Computed values

| crystal | case | theory | remark | result |
|---|---|---|---|---|
| SiH3(NMe2) adsorbed on β-Si3N4(0001) with 6.0 Si-H and 6.0 NH per nm² | coverage 0.67 per nm², intact | RPBE-D3//r²SCAN+rVV10 | not checked against measurements | energy of adsorption, negative when adsorption is favorable -0.52 eV |
| SiCl4_ad on the Si termination of tetragonal WSi2(112) already bearing O adatoms at an areal density of 12.1 nm⁻² | 1.24 nm² cell | rev-vdW-DF2 | this method missed its lab check on clean surfaces; the surface itself rearranges; may include a further rebuilding of the surface | Ead (negative = bound) -0.47 eV; ΔΔE_ads vs. clean surface (positive = weaker binding) -0.06 eV |